Calculated properties

Compound	Space group	Functional	Result
β-hafnium molybdate	-	r²SCAN	stiffness matrix element C46 23.0 GPa
HfZrTiNi4As4	Pm	r²SCAN	stiffness matrix element C46 3.8 GPa
LaSc3Te6	P21/m	r2SCAN+rVV10	stiffness matrix element C11 84.7 GPa; stiffness matrix element C12 29.2 GPa; stiffness matrix element C13 42.2 GPa; stiffness matrix element C22 88.6 GPa; stiffness matrix element C23 40.5 GPa; stiffness matrix element C33 93.7 GPa
Sr2NbMoO6	C2/m	r2SCAN+U	stiffness matrix element C44 52.5 GPa; stiffness matrix element C55 101 GPa; stiffness matrix element C66 45.8 GPa; stiffness matrix element C15 20.9 GPa; stiffness matrix element C25 -30.2 GPa; stiffness matrix element C35 -18.6 GPa
Cr2TiO5	C2/c	r2SCAN+U	stiffness matrix element C44 118 GPa; stiffness matrix element C55 122 GPa; stiffness matrix element C66 124 GPa; stiffness matrix element C15 50.4 GPa; stiffness matrix element C25 -0.8 GPa; stiffness matrix element C35 -24.9 GPa
RbInS2	I4/mcm	r2SCAN+rVV10	stiffness matrix element C11 52.9 GPa; stiffness matrix element C12 10.7 GPa; stiffness matrix element C13 10.9 GPa; stiffness matrix element C33 101 GPa; stiffness matrix element C44 13.8 GPa; stiffness matrix element C66 10.3 GPa
MgSn2Se4	C2/m	r2SCAN+rVV10	stiffness matrix element C11 73.6 GPa; stiffness matrix element C12 26.6 GPa; stiffness matrix element C13 30.6 GPa; stiffness matrix element C22 75.9 GPa; stiffness matrix element C23 32.8 GPa; stiffness matrix element C33 65.0 GPa
BaSr3Zr4Se12	Pm	r2SCAN+rVV10	stiffness matrix element C46 0.2 GPa
Cu2Zn3(AsO4)4	P1	r²SCAN	stiffness matrix element C44 27.7 GPa; stiffness matrix element C55 38.9 GPa; stiffness matrix element C66 22.8 GPa; stiffness matrix element C14 3.3 GPa; stiffness matrix element C15 -13.2 GPa; stiffness matrix element C16 6.1 GPa
ordered YGe0.5Si0.5	Amm2	r²SCAN	stiffness matrix element C44 60.1 GPa; stiffness matrix element C55 46.5 GPa; stiffness matrix element C66 101 GPa
V2PtGa	P4/mmm	r²SCAN	stiffness matrix element C11 183 GPa; stiffness matrix element C12 175 GPa; stiffness matrix element C13 128 GPa; stiffness matrix element C33 267 GPa; stiffness matrix element C44 102 GPa; stiffness matrix element C66 106 GPa
Pd9InSn2	P4/mmm	r²SCAN	stiffness matrix element C11 199 GPa; stiffness matrix element C12 149 GPa; stiffness matrix element C13 146 GPa; stiffness matrix element C33 199 GPa; stiffness matrix element C44 71.8 GPa; stiffness matrix element C66 72.2 GPa